Relaxed structures from a DFT study of atomic W adsorbed on Si-terminated tetragonal WSi2(112) precovered with 14.5 O per nm²

They can include metastable forms and reference structures, such as a clean host or a free molecule. Learned potentials proposed many of the starting structures, and made any amorphous part.

A slab (O18Si60W25), relaxed in rev-vdW-DF2 with the first 48 atoms held:
103
Lattice="12.8777 0 0 -3.2607 9.6582 0 0 0 22.5" pbc="T T F"
Si 3.079 3.092 6
Si 9.518 3.092 6
Si -0.154 6.311 6
Si 6.285 6.311 6
Si 3.051 9.531 6
Si 9.49 9.531 6
Si 5.51 2.3 6.67
Si 11.949 2.3 6.67
Si 2.276 5.519 6.67
Si 8.715 5.519 6.67
Si -0.957 8.739 6.67
Si 5.482 8.739 6.67
W 1.479 1.485 7.322
W 7.918 1.485 7.322
W 4.685 4.705 7.322
W 11.124 4.705 7.322
W 1.451 7.924 7.322
W 7.89 7.924 7.322
Si 3.887 0.671 7.973
Si 10.326 0.671 7.973
Si 0.654 3.89 7.973
Si 7.093 3.89 7.973
Si 3.86 7.109 7.973
Si 10.299 7.109 7.973
Si 3.085 3.098 8.643
Si 9.524 3.098 8.643
Si -0.148 6.317 8.643
Si 6.29 6.317 8.643
Si 3.057 9.537 8.643
Si 9.496 9.537 8.643
W 5.493 2.283 9.294
W 11.932 2.283 9.294
W 2.26 5.503 9.294
W 8.699 5.503 9.294
W -0.973 8.722 9.294
W 5.465 8.722 9.294
Si 1.462 1.468 9.946
Si 7.901 1.468 9.946
Si 4.668 4.688 9.946
Si 11.107 4.688 9.946
Si 1.435 7.907 9.946
Si 7.874 7.907 9.946
Si 3.893 0.676 10.616
Si 10.332 0.676 10.616
Si 0.66 3.896 10.616
Si 7.099 3.896 10.616
Si 3.866 7.115 10.616
Si 10.304 7.115 10.616
W 9.515 3.108 11.197
W -0.147 6.313 11.206
W 6.279 6.318 11.183
W 3.043 9.514 11.233
W 3.092 3.105 11.253
W 9.482 9.522 11.27
Si 8.747 5.504 11.938
Si 5.447 8.775 11.925
Si 11.861 2.337 11.995
Si -0.93 8.668 12.004
Si 5.5 2.344 12.077
Si 2.207 5.469 12.056
Si 1.484 1.554 12.476
Si 8.068 1.607 12.61
Si 4.751 4.812 12.563
Si 11.234 4.78 12.595
Si 1.504 7.952 12.591
Si 7.717 7.915 12.654
W 10.385 0.717 13.138
W 0.613 3.874 13.23
W 7.153 3.974 13.238
W 10.32 7.119 13.199
W 3.812 7.166 13.205
W 3.947 0.668 13.267
Si -3.23 9.628 13.795
O 8.233 7.383 14.222
O 5.407 7.609 14.268
O 5.93 0.58 14.562
Si 12.096 2.246 14.633
Si 2.403 5.373 14.599
O 9.279 3.768 14.662
O -0.659 7.158 14.713
O 6.827 5.177 14.775
W 2.051 1.177 14.91
Si 6.571 2.12 15.002
Si -0.139 5.498 15.037
Si 9.509 2.051 15.109
Si 9.999 5.205 15.137
Si 0.108 8.602 15.136
O 9.731 0.17 15.217
Si 2.92 8.612 15.152
Si 3.776 2.889 15.383
O 3.628 4.512 15.365
Si 7.574 6.434 15.465
Si 5.668 8.461 15.644
O 1.3 5.733 15.839
O 7.983 1.934 15.851
O 10.997 2.328 15.91
O 5.298 2.636 15.958
O -1.454 5.082 15.963
O 1.497 8.411 15.99
O 8.936 5.918 16.198
O -0.956 9.456 16.165
O 4.177 8.734 16.263
O 6.68 7.419 16.427

A slab (O18Si60W25), relaxed in rev-vdW-DF2 with the first 48 atoms held:
103
Lattice="12.8777 0 0 -3.2607 9.6582 0 0 0 22.5" pbc="T T F"
Si 3.079 3.092 6
Si 9.518 3.092 6
Si -0.154 6.311 6
Si 6.285 6.311 6
Si 3.051 9.531 6
Si 9.49 9.531 6
Si 5.51 2.3 6.67
Si 11.949 2.3 6.67
Si 2.276 5.519 6.67
Si 8.715 5.519 6.67
Si -0.957 8.739 6.67
Si 5.482 8.739 6.67
W 1.479 1.485 7.322
W 7.918 1.485 7.322
W 4.685 4.705 7.322
W 11.124 4.705 7.322
W 1.451 7.924 7.322
W 7.89 7.924 7.322
Si 3.887 0.671 7.973
Si 10.326 0.671 7.973
Si 0.654 3.89 7.973
Si 7.093 3.89 7.973
Si 3.86 7.109 7.973
Si 10.299 7.109 7.973
Si 3.085 3.098 8.643
Si 9.524 3.098 8.643
Si -0.148 6.317 8.643
Si 6.29 6.317 8.643
Si 3.057 9.537 8.643
Si 9.496 9.537 8.643
W 5.493 2.283 9.294
W 11.932 2.283 9.294
W 2.26 5.503 9.294
W 8.699 5.503 9.294
W -0.973 8.722 9.294
W 5.465 8.722 9.294
Si 1.462 1.468 9.946
Si 7.901 1.468 9.946
Si 4.668 4.688 9.946
Si 11.107 4.688 9.946
Si 1.435 7.907 9.946
Si 7.874 7.907 9.946
Si 3.893 0.676 10.616
Si 10.332 0.676 10.616
Si 0.66 3.896 10.616
Si 7.099 3.896 10.616
Si 3.866 7.115 10.616
Si 10.304 7.115 10.616
W 3.088 3.07 11.237
W 9.526 3.106 11.19
W -0.137 6.312 11.215
W 6.257 6.333 11.218
W 3.039 9.532 11.207
W 9.489 9.523 11.275
Si 8.74 5.491 11.944
Si 11.885 2.352 11.98
Si -0.935 8.664 12.006
Si 5.489 2.305 12.057
Si 2.219 5.429 12.1
Si 5.386 8.771 12.113
Si 1.476 1.564 12.509
Si 4.739 4.732 12.476
Si 8.047 1.592 12.552
Si 11.246 4.778 12.585
Si 1.573 7.952 12.563
Si 7.726 7.95 12.576
W 10.384 0.74 13.106
W 7.136 3.903 13.188
W 3.85 7.132 13.248
W 10.295 7.105 13.197
W 3.923 0.638 13.264
W 0.623 3.862 13.316
Si 9.611 9.628 13.807
O 8.159 7.387 14.151
O 5.82 0.621 14.54
Si 11.96 2.244 14.609
O 9.126 3.757 14.607
O 6.661 5.159 14.66
O -0.721 7.062 14.694
O 3.247 6.186 14.842
W 2.042 1.036 14.928
Si 6.516 2.152 14.994
O 9.613 0.135 15.055
Si 9.416 2.038 15.066
Si 9.812 5.214 15.097
Si -0.308 5.409 15.138
Si 0.083 8.486 15.083
Si 2.893 8.681 15.074
Si 2.171 4.952 15.213
Si 7.403 6.415 15.319
Si 5.377 8.458 15.254
Si 3.704 2.679 15.717
O 7.923 1.9 15.83
O 10.874 2.305 15.904
O 1.502 8.257 15.863
O 5.298 2.602 16.049
O -1.688 5.042 15.967
O 8.717 5.916 16.14
O 6.327 7.372 16.057
O 3.212 4.127 16.227
O 0.959 5.559 16.19
O 4.081 8.814 16.219
O -0.94 9.302 16.169

A slab (O18Si60W25), relaxed in rev-vdW-DF2 with the first 48 atoms held:
103
Lattice="12.8777 0 0 -3.2607 9.6582 0 0 0 22.5" pbc="T T F"
Si 3.079 3.092 6
Si 9.518 3.092 6
Si -0.154 6.311 6
Si 6.285 6.311 6
Si 3.051 9.531 6
Si 9.49 9.531 6
Si 5.51 2.3 6.67
Si 11.949 2.3 6.67
Si 2.276 5.519 6.67
Si 8.715 5.519 6.67
Si -0.957 8.739 6.67
Si 5.482 8.739 6.67
W 1.479 1.485 7.322
W 7.918 1.485 7.322
W 4.685 4.705 7.322
W 11.124 4.705 7.322
W 1.451 7.924 7.322
W 7.89 7.924 7.322
Si 3.887 0.671 7.973
Si 10.326 0.671 7.973
Si 0.654 3.89 7.973
Si 7.093 3.89 7.973
Si 3.86 7.109 7.973
Si 10.299 7.109 7.973
Si 3.085 3.098 8.643
Si 9.524 3.098 8.643
Si -0.148 6.317 8.643
Si 6.29 6.317 8.643
Si 3.057 9.537 8.643
Si 9.496 9.537 8.643
W 5.493 2.283 9.294
W 11.932 2.283 9.294
W 2.26 5.503 9.294
W 8.699 5.503 9.294
W -0.973 8.722 9.294
W 5.465 8.722 9.294
Si 1.462 1.468 9.946
Si 7.901 1.468 9.946
Si 4.668 4.688 9.946
Si 11.107 4.688 9.946
Si 1.435 7.907 9.946
Si 7.874 7.907 9.946
Si 3.893 0.676 10.616
Si 10.332 0.676 10.616
Si 0.66 3.896 10.616
Si 7.099 3.896 10.616
Si 3.866 7.115 10.616
Si 10.304 7.115 10.616
W 3.093 3.094 11.227
W 9.515 3.095 11.201
W -0.151 6.315 11.217
W 6.304 6.295 11.181
W 3.019 9.559 11.207
W 9.489 9.51 11.264
Si 8.748 5.485 11.93
Si 5.423 8.75 11.938
Si 11.857 2.298 11.974
Si -0.938 8.658 12.016
Si 5.51 2.38 12.056
Si 2.199 5.505 12.208
Si 1.498 1.554 12.495
Si 8.061 1.596 12.604
Si 4.735 4.814 12.568
Si 11.206 4.771 12.592
Si 7.744 7.877 12.649
Si 1.538 7.993 12.603
W 10.385 0.679 13.145
W 3.881 7.234 13.146
W 0.567 3.836 13.211
W 10.299 7.067 13.19
W 4 0.76 13.344
W 7.166 3.979 13.25
Si -3.187 9.587 13.818
O 8.257 7.375 14.245
O 5.387 7.373 14.394
O 6.012 0.575 14.589
Si 12.046 2.186 14.594
O 9.354 3.732 14.69
W 2.031 1.1 14.835
O 3.79 4.383 14.78
O 6.899 5.134 14.805
O -0.492 7.084 14.794
Si 6.72 2.083 15.039
Si 9.579 2.026 15.127
Si 4.156 2.75 15.091
Si 2.106 4.22 15.08
Si -0.072 5.432 15.102
O 9.727 0.062 15.15
Si 10.046 5.184 15.151
Si 0.085 8.618 15.163
Si 2.945 8.608 15.17
Si 7.617 6.419 15.496
Si 5.68 8.367 15.658
O 8.097 1.892 15.914
O 11.047 2.242 15.955
O 5.487 2.639 16.036
O 2.607 2.741 15.984
O -1.419 5.042 15.99
O 1.508 8.385 15.991
O 1.339 5.32 16.061
O 8.984 5.899 16.214
O 4.199 8.696 16.288
O 6.739 7.394 16.481

A slab (O18Si60W25), relaxed in rev-vdW-DF2 with the first 48 atoms held:
103
Lattice="12.8777 0 0 -3.2607 9.6582 0 0 0 22.5" pbc="T T F"
Si 3.079 3.092 6
Si 9.518 3.092 6
Si -0.154 6.311 6
Si 6.285 6.311 6
Si 3.051 9.531 6
Si 9.49 9.531 6
Si 5.51 2.3 6.67
Si 11.949 2.3 6.67
Si 2.276 5.519 6.67
Si 8.715 5.519 6.67
Si -0.957 8.739 6.67
Si 5.482 8.739 6.67
W 1.479 1.485 7.322
W 7.918 1.485 7.322
W 4.685 4.705 7.322
W 11.124 4.705 7.322
W 1.451 7.924 7.322
W 7.89 7.924 7.322
Si 3.887 0.671 7.973
Si 10.326 0.671 7.973
Si 0.654 3.89 7.973
Si 7.093 3.89 7.973
Si 3.86 7.109 7.973
Si 10.299 7.109 7.973
Si 3.085 3.098 8.643
Si 9.524 3.098 8.643
Si -0.148 6.317 8.643
Si 6.29 6.317 8.643
Si 3.057 9.537 8.643
Si 9.496 9.537 8.643
W 5.493 2.283 9.294
W 11.932 2.283 9.294
W 2.26 5.503 9.294
W 8.699 5.503 9.294
W -0.973 8.722 9.294
W 5.465 8.722 9.294
Si 1.462 1.468 9.946
Si 7.901 1.468 9.946
Si 4.668 4.688 9.946
Si 11.107 4.688 9.946
Si 1.435 7.907 9.946
Si 7.874 7.907 9.946
Si 3.893 0.676 10.616
Si 10.332 0.676 10.616
Si 0.66 3.896 10.616
Si 7.099 3.896 10.616
Si 3.866 7.115 10.616
Si 10.304 7.115 10.616
W 3.088 3.086 11.21
W 9.525 3.096 11.189
W -0.142 6.311 11.201
W 6.301 6.285 11.208
W 3.021 9.563 11.212
W 9.465 9.518 11.289
Si 8.773 5.48 11.912
Si 11.853 2.319 12
Si 5.491 2.383 12.044
Si -0.906 8.662 11.993
Si 5.411 8.696 12.02
Si 2.205 5.497 12.146
Si 1.525 1.54 12.509
Si 8.066 1.577 12.548
Si 4.675 4.795 12.63
Si 11.234 4.782 12.585
Si 7.761 7.878 12.563
Si 1.564 7.976 12.601
W 10.348 0.679 13.168
W 0.595 3.832 13.186
W 7.194 3.918 13.179
W 10.345 7.111 13.187
W 3.862 7.211 13.181
W 3.978 0.746 13.325
Si -3.112 9.571 13.817
O 8.211 7.347 14.144
O 3.935 4.439 14.515
O 6.023 0.569 14.569
Si 12.161 2.099 14.651
O 9.413 3.871 14.664
O 6.902 5.066 14.705
O -0.478 7.123 14.681
O 6.428 9.422 14.834
Si 2.192 4.355 14.919
W 1.991 1.24 14.965
Si 6.78 2.057 14.99
Si 9.627 2.233 15.043
Si 4.245 2.774 14.96
Si -0.039 5.478 15.034
Si 0.136 8.628 15.112
Si 2.926 8.604 15.145
Si 10.083 5.337 15.15
Si 5.418 8.164 15.204
Si 7.571 6.377 15.375
O 8.184 1.905 15.842
O 11.058 2.259 15.933
O 2.727 2.96 15.88
O 1.441 5.458 15.914
O 5.544 2.679 15.954
O -1.376 5.139 15.974
O 1.504 8.401 15.992
O 6.415 7.197 16.142
O -1.036 9.387 16.085
O 8.93 5.968 16.18
O 4.184 8.656 16.224

A slab (O18Si60W24), relaxed in rev-vdW-DF2 with the first 48 atoms held:
102
Lattice="12.8777 0 0 -3.2607 9.6582 0 0 0 22.5" pbc="T T F"
Si 3.079 3.092 6
Si 9.518 3.092 6
Si -0.154 6.311 6
Si 6.285 6.311 6
Si 3.051 9.531 6
Si 9.49 9.531 6
Si 5.51 2.3 6.67
Si 11.949 2.3 6.67
Si 2.276 5.519 6.67
Si 8.715 5.519 6.67
Si -0.957 8.739 6.67
Si 5.482 8.739 6.67
W 1.479 1.485 7.322
W 7.918 1.485 7.322
W 4.685 4.705 7.322
W 11.124 4.705 7.322
W 1.451 7.924 7.322
W 7.89 7.924 7.322
Si 3.887 0.671 7.973
Si 10.326 0.671 7.973
Si 0.654 3.89 7.973
Si 7.093 3.89 7.973
Si 3.86 7.109 7.973
Si 10.299 7.109 7.973
Si 3.085 3.098 8.643
Si 9.524 3.098 8.643
Si -0.148 6.317 8.643
Si 6.29 6.317 8.643
Si 3.057 9.537 8.643
Si 9.496 9.537 8.643
W 5.493 2.283 9.294
W 11.932 2.283 9.294
W 2.26 5.503 9.294
W 8.699 5.503 9.294
W -0.973 8.722 9.294
W 5.465 8.722 9.294
Si 1.462 1.468 9.946
Si 7.901 1.468 9.946
Si 4.668 4.688 9.946
Si 11.107 4.688 9.946
Si 1.435 7.907 9.946
Si 7.874 7.907 9.946
Si 3.893 0.676 10.616
Si 10.332 0.676 10.616
Si 0.66 3.896 10.616
Si 7.099 3.896 10.616
Si 3.866 7.115 10.616
Si 10.304 7.115 10.616
W 3.085 3.104 11.236
W 9.52 3.113 11.203
W -0.151 6.303 11.191
W 6.275 6.303 11.192
W 3.069 9.513 11.236
W 9.451 9.515 11.335
Si 8.77 5.516 11.922
Si 5.455 8.715 11.898
Si 11.863 2.302 12.027
Si 5.517 2.37 12.027
Si 2.185 5.489 12.007
Si -0.94 8.699 12.005
Si 1.585 1.521 12.615
Si 8.018 1.665 12.571
Si 4.732 4.805 12.563
Si 11.264 4.774 12.604
Si 7.779 7.946 12.64
Si 1.487 7.954 12.563
W 4.014 0.671 13.115
W 10.22 0.729 13.193
W 0.673 3.853 13.216
W 7.141 4.08 13.236
W 3.767 7.13 13.22
W 10.355 7.117 13.205
O 8.236 7.493 14.245
O 5.341 7.421 14.343
Si -2.623 9.536 14.323
O 5.958 0.627 14.561
Si 12.1 2.055 14.596
Si 3.8 2.569 14.632
Si 2.411 5.465 14.59
O -0.592 7.14 14.573
O 9.316 3.918 14.688
O 2.639 3.761 14.823
O 6.913 5.244 14.765
Si 6.554 2.176 14.919
Si -0.033 8.74 14.935
O 9.626 0.038 15.046
Si 9.48 2.263 15.048
Si -0.103 5.527 15.015
Si 10.045 5.355 15.162
Si 2.811 8.657 15.152
Si 7.604 6.534 15.489
O 5.144 2.862 15.583
Si 5.577 8.387 15.629
O -1.461 9.386 15.554
O 7.953 2.055 15.809
O 1.332 5.788 15.836
O 10.968 2.291 15.86
O 1.313 8.567 15.914
O -1.409 5.147 15.97
O 8.961 6.029 16.235
O 4.093 8.718 16.255
O 6.658 7.452 16.467
